| formula | system | theory | remark | result |
|---|---|---|---|---|
| methylated amorphous SiO$_{2}$ with 2.8 Si-CH$_{3}$/nm² and 1.4 OH/nm² (model of SiOCH) | reaction O-H* + Hf(MeCp)2Me(OMe) → O-Hf(MeCp)2(OMe)* + CH4 (Hf(MeCp)2Me(OMe) = methoxo(methyl)bis(methylcyclopentadienyl)hafnium), A = 1.45 nm² per cell | rev-vdW-DF2//r²SCAN+rVV10 | r2SCAN+rVV10 missed its lab check on barriers; one patch of a glass that a learned potential made; the slab may have a lower form | surface reaction barrier starting from the adsorbed state 0.85 eV; transition-state energy relative to the separated reactants -0.14 eV |
| silicon (100)-(2×1) with a single fluorine on each dimer atom | etch step (*Si)SiF3 + HF(g) → *SiH + SiF4(g) (HF breaking the last Si-Si back bond; once the site has reacted with 2 F2), surface area of 1.18 nm² per cell | rev-vdW-DF2//r²SCAN+rVV10 | r2SCAN+rVV10 missed its lab check on barriers | E(TS) − E(adsorbed state) 1.50 eV; transition-state energy relative to the separated reactants 1.30 eV; reverse reaction barrier with the products still adsorbed 3.07 eV; highest overall barrier between any state and a later state, with the desorption step counted 1.50 eV |